Calculated properties

S1 Si2 (Cmcm)
functional: r²SCAN+D4
ρ: 2.29 g/cc
formation energy with respect to competing phases: 102 meV atom⁻¹

Cl6 Rb2 Tc1 (Fm-3m)
functional: r²SCAN+rVV10
shear modulus G: 11 GPa
Young's modulus: 27 GPa